Simulation summary

With r2SCAN, we obtain for LaTaSe3 [C2/m] a real dielectric function ε1(633 nm) of 10 and an imaginary part of the relative permittivity at 633 nm of 3.7.
Calculations on Zn2Au3Pd3 [P-62m] with r2SCAN yield a real dielectric function ε1(633 nm) of -5.4 and an imaginary part of the relative permittivity at 633 nm of 16.